Calculated properties

formula; symmetry; case; theory; remark; result
a-InGaZnO (In:Ga:Zn = 2:1:1); -; "O atom (bonded to 2 In and 1 Ga; 3.00 Å from the defect) at an O vacancy (charge 0; the missing O was bonded to 3 In and 1 Ga; nearest metals In at 1.8 Å, Ga at 1.9 Å, In at 2.6 Å, In at 3.4 Å and In at 3.6 Å)"; r²SCAN; "not checked against measurements; a learned potential made the glass; with the core hole its sign may differ"; "initial-state chemical shift of the O 1s binding energy from its mean in the defect-free film 0.46 eV; initial-state contribution to the O 1s binding energy shift, referenced to the same atom with no defect present 0.45 eV"
transition state for the gas-phase ligand-exchange reaction GeCl4 + SiH3N(CH3)2 → GeCl3N(CH3)2 + SiH3Cl; -; via the spin-singlet route; ωB97X-D3(BJ); -; "d(Ge–Cl) of the breaking bond 2.51 Å; bond order (Mayer) of the Ge–Cl bond undergoing cleavage 0.47; d(Si–N) of the breaking bond 1.99 Å; bond order (Mayer) of the Si–N bond undergoing cleavage 0.65; forming Ge–N bond length 1.94 Å; Mayer bond order between the bond-forming Ge and N atoms 0.73"
α-Al2O3; -; Pt interstitial, lowest-energy structure taken separately for each charge; r²SCAN; "the supercell may bias an open shell's anisotropy; not checked against measurements"; "gradient of formation energy against tensile biaxial strain, (001) plane, charge +1, p-type limit (EF at VBM) -411 meV/%; strain sensitivity of the defect formation energy under [100] uniaxial tensile stress, signed minimum over orientations (q = +1, Fermi level at VBM) -153 meV/%; max. dE_f/dε over orientations (uniaxial stress ∥ [100], tensile ε > 0, q = +1, EF = E_VBM) -136 meV/%"
Si(100)-(2×1), with one Cl on each dimer atom; -; "surface Si atom (bonded to 3 Si, and to N of the adsorbate; 1.8 Å below the adsorbate-free surface's top heavy atom; one of 2 alike) beside reacted Sn(NMe2)4 (split into C4H12Cl2N2Sn (with Cl2 from the slab, with no bond to the surface) and 2 × C2H6N (on Si)), coverage 0.85 per nm²"; PBEsol ΔSCF on r2SCAN+rVV10 geometries; "its lab check passed, but had no case like this; other products may be lower"; "Si 2p3/2 binding energy (referenced to the vacuum level of the adsorbate-free surface, calibrated to one measured line) 105.44 eV; binding energy offset of the silicon 2p3/2 photoemission peak from the substrate's own peak 0.44 eV"
isolated neutral C–Cu diatomic system; -; lowest-energy state found, separate α and β spatial orbitals; scalar-relativistic r2SCAN; -; total spin squared ⟨S²⟩ at an interatomic distance of 1.5 Å 3.78
N2H4 adsorbed on silanol-terminated α-quartz SiO2(0001), 9.7 geminal Si–OH nm⁻²; -; molecular adsorption, coverage 0.70 nm⁻²; r2SCAN+rVV10; this method missed its lab check; adsorption energy, negative when adsorption is favourable -0.73 eV
cubic AlSb; #216; laterally shifted antiphase boundary on (110), laterally translated relative to the ideal structure, repeat distance of 31 Å; r²SCAN; not checked against measurements; calculated bandgap of the fault-free crystal 1.503 eV
polar orthorhombic (Pca21) Hf0.5Zr0.5O2 with La on 6.25% of the cation sites, Ce on 3.12% of the cation sites and compensating vacancies on 1.56% of the O sites; -; stress-free, one quasi-random Zr15Hf14La2CeO63 cell; r2SCAN+rVV10; -; "mean La charge state from Bader partitioning, positive for electron loss 2.14 e; mean Hf charge state from Bader partitioning, positive for electron loss 2.72 e; mean Zr charge state from Bader partitioning, positive for electron loss 2.68 e; mean Ce charge state from Bader partitioning, positive for electron loss 2.42 e; mean O charge state from Bader partitioning, positive for electron loss -1.35 e"
a-InGaZnO (In:Ga:Zn = 2:1:2); -; "O atom (bonded to 1 In and 3 Zn; 3.88 Å from the defect) at interstitial H (charge -1; as a hydroxyl; nearest metals Ga at 2.4 Å, Zn at 2.4 Å, Zn at 2.6 Å, Zn at 2.7 Å and Zn at 2.9 Å)"; LAK on r2SCAN geometries; "such values missed their lab check; a learned potential made the glass; metals trap two of the electrons, and in HSE06 such forms are almost never as stable as charge +1; includes a lasting rearrangement of the glass"; ¹⁷O quadrupolar coupling constant C_Q -2.29 MHz
rutile TiO2 supercell (8 formula units) with 4 Hf substituting for Ti; -; one SQS supercell relaxed to zero stress, Cm symmetry, parent rutile axes, a ≤ b; PBEsol on r2SCAN+rVV10 geometries; not checked against measurements; "average Born effective charge of O along the a axis -2.82 e; bb component of the Born effective charge tensor averaged over O sites -2.82 e; average Born effective charge of O along the c axis -3.39 e"
H/Ge(100)-(2×1) at 1 ML coverage (one H on each dimerized Ge); -; band of the Ge-H stretch of GeH bonded to three Ge (3 modes per cell) at the reacting site after the step Ge-H* + Hf(NMe2)4 → Ge-Hf(NMe2)3* + HNMe2, cell covering 1.3 square nanometres; PBEsol; the product may have lower forms; intensity-weighted band center in the harmonic approximation 1963 cm⁻¹
a free-standing (100) film of 6 cation layers cut from monoclinic (P21/c) HfO2; -; with 2 × (O replaced by 2 F) on each face per 27 Å² cell; r2SCAN+rVV10; not checked against measurements; "surface excess stress parallel to the cell edge of length 5.18 Å (positive values indicate tension) 5.60 N/m; surface stress component perpendicular to the 5.18 Å axis (positive in tension) 2.30 N/m; shear surface stress along the 5.18 Å cell edge (absolute value) 0.01 N/m"
rhombohedral PtBr3; #148; -; optB88-vdW//rev-vdW-DF2; not checked against measurements; formation energy per atom (from solid Pt and Br₂ gas) -0.54 eV per atom
gas-phase reaction Sn(dmap)2 → Sn(dmap) + dmap; -; dmap: 1-dimethylamino-2-propoxo; a collision-limit estimate on r2SCAN-D4//PBE0-D3(BJ); not checked against measurements; "log10 k∞ (s⁻¹), upper bound, 200 °C -17.6; log10 k∞ (s⁻¹), upper bound, 300 °C -10.7; log10 k∞ (s⁻¹), upper bound, 400 °C -5.9"
amorphous InGaZnO4; -; "In atom (neighbours O at 2.10, 2.11, 2.12, 2.14, 2.15 and 2.51 Å; nearest metal Zn at 3.09 Å; 3.1 Å from the defect) at interstitial H (charge +1; as a hydroxyl; nearest metals In at 2.5 Å, In at 2.7 Å, Ga at 2.7 Å, Ga at 2.9 Å and In at 3.1 Å)"; r2SCAN ΔSCF; "not checked against measurements; a learned potential made the glass; without the cell's charged background, about 0.2 eV higher per unit of positive charge"; XPS chemical shift ΔEb of the In 3d level relative to its mean in the defect-free film 0.04 eV
reaction Al(C2H5)(acac)* → Al(acac)* + C2H5* on Al-terminated RuAl(100); -; acac: acetylacetonate; rev-vdW-DF2; -; "aluminum-carbon distance in the activated complex (bond being broken) 2.41 Å; absolute value of the transition-state imaginary frequency, frozen slab 430 cm⁻¹; transition-state net Bader charge of the adsorbate -2.53 e; zero-point energy contribution to the forward activation barrier -0.08 eV"
gaseous AsH2(NHMe)⁺; -; doublet, cation of: (methylamino)arsine; ωB97X-D3(BJ); -; ZPE 1.906 eV
SiCH3* → CH3* + Si* on the Al-terminated θ-CuAl2(001) surface; -; -; harmonic transition-state theory on rev-vdW-DF2; this method missed its lab check on barriers; "log10(kf/s⁻¹) at 200 °C 4.6; log10(kf/s⁻¹) at 300 °C 6.0; log10(kf/s⁻¹) at 400 °C 7.0; lg(k_rev/s⁻¹) at 300 °C, site-normalised, unit coverages 3.8"
reactant complex of the gas-phase reaction MoH2Cp2 + SiH3OSiOSiH3 → MoH(SiH(OSiH3)2)Cp2; -; "singlet; second reactant: a molecular model of a twofold Si, which is a silylene; surface modeled: silica"; PW6B95-D3(BJ)//ωB97X-D3(BJ); not checked against measurements; relative enthalpy at 298 K (vs. separated reactants) -49.4 kJ mol⁻¹
Pt(111) with 3.7 Cl per nm² on its terrace; -; etch step *PtCl + *Cl → PtCl2(g) (the Pt is an adatom, and takes Cl from the terrace), 1.07 nm² cell; r2SCAN+rVV10; "its electronic state is in doubt; the saddle may be that of another motion"; "Pt-Cl separation at the saddle point (bond formed in the reaction) 3.31 Å; Pt–Cl separation at the saddle point (shortest of 3 bonds broken in the reaction) 2.70 Å; length of the longest of 3 scissile Pt-Cl bonds in the transition-state geometry 4.97 Å; lower bound on the magnitude of the transition-state imaginary frequency 73 cm⁻¹"
a single Rh adatom on bare AlN(10-10); -; -; transition-state theory on r2SCAN+rVV10; this method missed its lab check on barriers; "single-path hopping rate in the most favorable direction at 25 °C 330000 s⁻¹; single-path hopping rate in the most favorable direction at 100 °C 7.7e+06 s⁻¹; single-path hopping rate in the most favorable direction at 250 °C 2.8e+08 s⁻¹; single-path hopping rate in the most favorable direction at 400 °C 2.1e+09 s⁻¹"
gaseous WO(OMe); -; name: methoxooxotungsten; ωB97M-V without VV10//ωB97X-D3(BJ); -; molecular dipole moment 3.75 D
amorphous HfO2 on amorphous SiO2; -; "Si atom (bonded to 4 O at 1.57 to 1.65 Å; 3.3 Å from the defect's centre; 0.8 Å into the amorphous SiO2 from the interface) at interstitial H (charge -1; 0.5 Å into the amorphous SiO2 from the interface) in a stack"; r2SCAN ΔSCF on HSE06 geometries; "atoms' shifts narrowly missed their lab check; one small model of the interface; includes a wider rearrangement of the stack; the frozen core made Si's shifts 12% too large in test molecules"; Si 2p BE shift vs. the same atom without the defect 0.25 eV
cubic Mo; #229; Si_Mo at the 1/2⟨111⟩ edge dislocation, 1/2⟨111⟩(110) slip system, dislocation line along ⟨112⟩, one defect every 7.7 Å along the dislocation; PBEsol; the same calculation in r2SCAN missed its lab check in other metals; Eb to the dislocation, positive if attractive 1.04 eV
cubic RhSi; #198; unsupported nanowire of diameter 0.45 nm with its axis along [111], made, 10 atoms per unit cell, composition Rh5Si5; PBEsol + non-self-consistent spin-orbit coupling on rescaled r2SCAN geometries; partly reconstructed from the ideal cut; density of states at the Fermi level 0.545 states/(eV atom)
reaction TiCpCl3* → TiCpCl2* + Cl* on Si-terminated C49-TiSi2(021) (axes a < c < b); -; -; optB88-vdW//rev-vdW-DF2; "this method puts whole depositions too far uphill; the surface itself rearranges"; energy of reaction with all species adsorbed separately -1.88 eV
isolated neutral Ba–Pb diatomic system; -; lowest electronic state found, relative to the separated-atom limit; scalar-relativistic Hartree-Fock; "not checked against measurements; lacks spin-orbit coupling, which matters here"; "interaction energy ΔE_int at 2 Å 11.51 eV; interaction energy ΔE_int at 2.2 Å 6.048 eV; interaction energy ΔE_int at 2.4 Å 3.245 eV; interaction energy ΔE_int at 2.6 Å 1.112 eV; interaction energy ΔE_int at 2.8 Å -0.158 eV"
LuRhIn; Pnma; r2SCAN structure, axes b < a < c; HSE06; -; "ρ₀λ product along a (constant mean free path approximation) 18.5 ×10⁻¹⁶ Ω m²; b-axis ρ₀λ figure of merit in the constant-mean-free-path approximation 11.1 ×10⁻¹⁶ Ω m²; ρ₀λ product along c (constant mean free path approximation) 40.4 ×10⁻¹⁶ Ω m²; constant-mean-free-path ρλ (harmonic mean over the three principal axes) 17.7 ×10⁻¹⁶ Ω m²"
a-InGaZnO (In:Ga:Zn = 1:1:2); -; 18 Ga atoms, pristine structure from quench run 1; r2SCAN with semicore states; "such values missed their lab check; a learned potential made the glass"; "mean absolute ⁷¹Ga quadrupolar coupling constant C_Q over all sites 18.0 MHz; mean gallium-71 quadrupolar coupling magnitude C_Q for the 15 atoms with 4 oxygen nearest neighbours 17.8 MHz; mean gallium-71 quadrupolar coupling magnitude C_Q for the 3 atoms with 5 oxygen nearest neighbours 19.3 MHz"
ZrO2:Ge (Pca2₁, Ge on 6.25% of cation sites); -; (111) film, 0% biaxial strain, Zr30Ge2O64 SQS cell, homogeneous polarization switching with polar and spacer layers interchanged; r²SCAN; not checked against measurements; "energy barrier to polarisation reversal, ΔEb 15.1 meV per formula unit; ΔE between final and initial polarization states, E_final − E_initial, with dopants kept on their original sites 0.0 meV per formula unit; Psp (half the switching charge along c) 40.4 μC/cm²"
reaction TaCp(CO)4(g) + 2 SiH3N(CH3)2(g) → TaSi2(s) + 2 CH3NCH2(g) + 5/3 CH3CCH(g) + 4 CO(g) + 19/6 H2(g); -; -; RPBE//rev-vdW-DF2; this method missed its lab check, putting depositions too far uphill; "ΔE_rxn (electronic) 6.17 eV; reaction Gibbs energy at 200 °C with all gaseous species at partial pressures of 1 bar 0.27 eV; reaction Gibbs energy at 300 °C with all gaseous species at partial pressures of 1 bar -0.82 eV; reaction Gibbs energy at 400 °C with all gaseous species at partial pressures of 1 bar -1.91 eV"
Sn(NMe2)4 adsorbed on bare Ir(111); -; coverage 0.98 per nm², reacted: split into SnC6H18N3 (on Ir) and C2H6N (on Ir), 1 Sn-N bond opened; r2SCAN+rVV10; "this method missed its lab check; other products may be lower"; energy of reactive adsorption from the gas phase, negative for exothermic adsorption -4.65 eV